Simulation summary

With r2SCAN+rVV10, we obtain for the band of the bend of CH bonded to two C (the 5th highest in wavenumber of 8 such; 2 modes per cell) at the reacting site after the step aniline → NHPh* + H* (aniline dissociates at a bond to H) on clean (111) surface of copper (0.9 nm² cell) (remark: such values missed their lab check in r2SCAN+rVV10; the product may have lower forms) a minimum harmonic wavenumber among the band's modes of 947 cm⁻¹ and a highest harmonic frequency in the band of 977 cm⁻¹.
With RPBE-D3//r2SCAN+rVV10, we obtain for HfCp(NMe2)3 adsorbed on β-Si3N4(0001) with 6.0 NH2 and 6.0 NH per nm² (coverage 0.67 per nm², intact) (remark: not checked against measurements) a binding energy to the surface (negative if bound) of -0.78 eV.
With rev-vdW-DF2, we obtain for the reaction cyclo[CH(SiI₃)CHCHCHCH]* → cyclo[CH(SiI₂)CHCHCHCH]* + I* on Si-terminated CoSi₂(111) a Si-I bond length in the transition state (breaking bond) of 2.87 angstrom, a ν_imag of the transition state (magnitude, slab frozen) of 30 cm⁻¹, a Q_ads^TS (Bader, net) of -0.45 e and a ΔZPE‡ (forward) of -0.03 eV.
Calculations on the gas-phase ion-pair formation e⁻ + Mo(allyl)(CO)2 → Mo(allyl)(CO)⁻ + CO⁺ + e⁻ with r2SCAN-D4//ωB97X-D3(BJ) (remark: not checked against measurements; a ground state's spin is unsure) yield a thermochemical threshold at 0 K of 14.87 eV.
Calculations on the reaction EtCpH* → (EtCp)* + H* on Al/Ni-terminated NiAl(110) (EtCpH: 1-ethylcyclopentadiene) with rev-vdW-DF2 (remark: this method missed its lab check) yield a forward barrier Ea,fwd, referenced to the adsorbed reactant of 0.51 eV and a TS energy vs. gas-phase reactant of -0.27 eV.
With r2SCAN, we obtain for Al_Ga + F near the interface of amorphous Al₂O₃ on amorphous InGaZnO₄ (2.2 Å into the amorphous InGaZnO4 from interface 1) (remark: one site in one model; an unsure charge correction; includes a wider rearrangement of the stack; not checked against measurements) an Eb (positive if bound) vs. interstitial F 6.3 Å into amorphous InGaZnO₄, EF at the conduction band minimum of amorphous InGaZnO₄ of 0.30 eV.
Calculations on the reaction GeH2(g) + Cl* → GeH2Cl* (insertion in a surface bond) at a surface Ge atom next to Ge on Cl-covered Si(001)-2×1 (2.36 nm² cell) with transition-state theory on RPBE//r2SCAN+rVV10 (remark: not checked against measurements; a barrierless path may exist) yield a log10 of the number of barrier crossings per second per free site from the gas at 1 Torr, 400 °C of -1.1, a log10 of the number of barrier crossings per second per free site from the gas at 1 Torr, 600 °C of -0.5, a log10 of the number of barrier crossings per second per free site from the gas at 1 Torr, 800 °C of 0.0 and a log10 of the number of barrier crossings per second per free site from the gas at 1 Torr, 1000 °C of 0.3.
Calculations on interstitial hydrogen in amorphous indium zinc oxide (In:Zn = 1:5) (150-atom sample no. 5) with HISS (remark: a learned potential made the glass; not checked against measurements) yield a position of the (+1/-1) defect level below the bottom of the conduction band (energetically most favourable site for each charge, hydride centres only at -1) of -0.50 eV and a defect level +1/-1 below EC (positive = below the CBM), with each charge state at its minimum-energy site of -0.50 eV.
With PBE0-D3(BJ)/SMD//B3LYP-D4, we obtain for the aqueous reaction HF + GeH(GeH3)(SiH3)2 → GeHF(GeH3)(SiH3) + SiH4 (undissociated molecules at 1 mol/L in pure water, no explicit solvent) (remark: checked against only a few measurements; the continuum hydrates HF too weakly) a reaction free energy at 25 °C of -10.4 kJ mol⁻¹.
Calculations on a (022̄1) slab of Ni₂Al₃ in P3̄m1 (outer planes as cut: Al2/Al/Ni/Ni at depths of 0.0/0.1/0.8/0.9 Å, axes: 4.0 × 4.0 × 4.9 Å) with RPBE//rev-vdW-DF2 (remark: not checked against measurements) yield a work function Φ of 4.25 eV.
With r2SCAN+rVV10, we obtain for HfCp(NMe2)3 adsorbed on Ru(0001), with a full layer of H in fcc hollows (coverage 0.99 per nm², intact) (remark: at best metastable, as a reacted form is lower in r2SCAN+rVV10) a d_min(H_ads···Ru_surf), nonbonded of 2.91 angstrom, a largest change in Hf–C bond distance upon adsorption of -0.071 angstrom, a largest change in Hf–N bond distance upon adsorption of 0.037 angstrom and a largest change in C–N bond distance upon adsorption of -0.010 angstrom.
Calculations on a Zn atom (bonded to 4 O; to 3 O without the defect; 3.04 Å from the defect) at an O vacancy (charge 0; the missing O was bonded to 2 In, 1 Ga and 1 Zn; nearest metals In at 1.9 Å, In at 2.2 Å, Ga at 2.4 Å, Zn at 3.0 Å and Zn at 3.4 Å) in amorphous In-Ga-Zn-O (In:Ga:Zn = 2:1:3) with r2SCAN (remark: not checked against measurements; a learned potential made the glass; includes a lasting rearrangement of the glass; with the core hole its sign may differ) yield a Zn 1s binding energy shift in the initial-state approximation, relative to the Zn mean in the pristine film of 0.59 eV and an initial-state zinc 1s core-electron binding energy minus that of the same atom without the defect of -0.34 eV.
With r2SCAN+rVV10, we obtain for a polar o-phase (Pca21) ZrO₂ (111) film with 3 layers of metal ions and vacuum on both sides (polar axis c, with 1 × (OH⁻ added on the positive face and H⁺ added on the negative face) per 46 Å² cell) (remark: not checked against measurements; sensitive to the arrangement of H) a vacuum-level shift on going from the negatively to the positively polarised face of 0.34 eV and an IP − IP_bare (each from the bulk valence band edge and averaged over both faces) of -0.57 eV.
Calculations on the aqueous cleavage of the Si-H bond of Si-H at a corner of a ten-atom cage cut from silicon and capped with H, as on a (111) face (a cluster model of silicon) by F⁻ (3 further explicit waters, etchant at 1 mol/L, associative path) with ωB97M-V/C-PCM//B3LYP-D4 (remark: this method missed its lab check) yield a G(product complex) − G(separated reactants) at 25 °C of -10.0 kJ mol⁻¹.
Calculations on a free-standing 0.92 nm thick (111) film of Al (aluminium) in Fm3̄m (4 atomic layers) with RPBE on rescaled r2SCAN geometries yield an electronic density of states at the Fermi energy, N(EF) of 0.506 states/(eV atom).
Calculations on the vacancy-H pair (V_Ge–Hᵢ) in alpha-germanium (at the measured lattice, charge -1, atom: Ge with 3 Ge at 2.48 to 2.51 Å, 2.0 Å from the defect) with HSE06 ΔSCF on r2SCAN geometries (remark: such values missed their lab check; the ground state's spin is unsure; one k-point can split like atoms by about 0.3 eV) yield a binding-energy shift of the Ge 2p photoemission peak from its position in the defect-free material of -0.94 eV.
With r2SCAN+rVV10//rev-vdW-DF2, we obtain for the dissociation of an adsorbed C6 chain into CCCC* and C2* on the Mo(110) surface (chain-C6: a chain of bare carbon atoms) (remark: not checked against measurements) a reaction energy for separately adsorbed reactants and products of -0.94 eV.
With r2SCAN, we obtain for the N-Sn pair (NO–SnGa) in InGaZnO₄ (indium gallium zinc oxide) in P2/m (Ga and Zn ordered in rows, charge 0, on the O site with 2 Ga at 1.88 to 2.15 Å and 2 Zn at 1.97 Å, atom: Sn with 4 O at 1.99 to 2.05 Å and 1 N at 2.06 Å, part of the defect) a net Bader charge on Sn in the ground state of 2.38 e.
Calculations on the reaction Pt(cyclo[C(CH2)CHCHCHCH])* → Pt* + cyclo[C(CH2)CHCHCHCH]* on Si-terminated PtSi(011) (axes b < a < c) with optB88-vdW//rev-vdW-DF2 (remark: this method puts whole depositions too far uphill) yield a reaction energy for separately adsorbed reactants and products of 0.44 eV.
With HSE06 on r2SCAN geometries, we obtain for a recoiling N atom in AlN (aluminium nitride) in P6₃mc (wurtzite structure, bonded to 4 Al, 192-atom cell at 0 K, kicked about 3° off [000-1], 3° from pointing at a bonded neighbour, on a line that passes 0.1 Å from the Al atom 1.9 Å ahead, one trajectory after a recoil of 117 eV) (remark: not checked against measurements) an E_stored (relaxed defect configuration) of 11.88 eV.
With LDA, we obtain for polar Pca2₁ Hf₀.₅Zr₀.₅O₂ containing Ba on 6.25% of cation sites together with compensating O-site vacancies on 3.12% of O sites (stress-free, one quasi-random Hf15Zr15Ba2O62 cell, uniform polarization reversal with oxygen crossing the cation planes, through Pbcm) (remark: the same calculation in r2SCAN+rVV10 missed its lab check; real films switch at far lower fields) an intrinsic coercive field from the maximum slope of the switching path, forward of 16.9 MV/cm and an intrinsic coercive field from the maximum slope of the switching path, backward of 17.9 MV/cm.
Calculations on the Si-terminated MoSi₂(101̄1) slab (hexagonal bulk structure) with SiI₃N(CH₃)₂ adsorbed with rev-vdW-DF2 yield a d_C–N of the adsorbed species of 1.46 angstrom, a d_N–Si of the adsorbed species of 1.71 angstrom and a longest Si–I bond in the adsorbed species of 2.48 angstrom.
Calculations on hydrogen-occupied oxygen vacancy (one H) in a-In-Ga-Zn-O, metal atomic ratio In:Ga:Zn = 1:3:2 (charge 0, with H bonded to Zn at 1.65 Å, Zn at 1.82 Å, In at 2.43 Å, and 2.50 Å from the nearest O) with r2SCAN (remark: a learned potential made the glass) yield a Bader net charge on hydrogen of -0.46 e.
With RPA@PBEsol//r2SCAN+rVV10, we obtain for the reaction HF(g) → HF(surface, split or whole) on initially clean α-MoO₃(010) surface after adsorption of 7.0 HF molecules per nm² (1.29 nm² cell) (remark: not checked against measurements; a rebuilt layer, which a real surface needn't reach; the slab may be too thin) an integral reaction energy at this coverage, averaged from zero coverage of -0.31 eV.